Computed values

When Ca2Pd2Ga (space group C2/c) is calculated with r²SCAN, the closest Pd–Ga contact distance is 2.53 Å and the closest Ca–Pd contact distance is 3.03 Å.